{"compound": "clean Si(100)-p(2×2) with buckled dimers", "system": "F atom (bonded to Si of the surface; F-surface Si 1.58 Å; one of 2 alike) of reacted NF3 (split into N (on Si) and 3 × F (on Si)), coverage 0.85 per nm²", "method": "r²SCAN ΔSCF on r²SCAN+rVV10 geometries", "remark": "other products may be lower", "core-level F 1s binding energy (from the vacuum level of the adsorbate-free surface, calibrated to one measured line) [eV]": 691.30}
{"compound": "a-InZnO (In:Zn = 1:1)", "system": "metal with a share of the trapped electrons at an O vacancy holding one H (charge -1; with two electrons trapped on metals)", "method": "HSE06 ΔSCF on r²SCAN geometries", "remark": "not checked against measurements; a learned potential made the glass; most sites may ionize in a larger cell; some sites aren't minima in HSE06; most sites are probably less stable than at charge +1", "scatter (1σ) of the core-level In 3d binding-energy shift (over 8 sites where that is In) [eV]": 0.26}
{"compound": "gas-phase ion-pair formation e⁻ + Si(nPr)Cl → SiCl⁻ + nPr⁺ (rearranged) + e⁻", "method": "ωB97M-V//ωB97X-D3(BJ)", "remark": "not checked against measurements", "thermochemical threshold energy at 0 K [eV]": 9.00}
{"compound": "*MoO(NH)Cl4 → *MoO(HCl)NCl3 on β-Mo2N(001) (Mo/N termination)", "method": "RPBE//rev-vdW-DF2", "remark": "the barrier may be too low, as DFT didn't follow the whole path", "activation barrier from the adsorbed reactant [eV]": 1.36}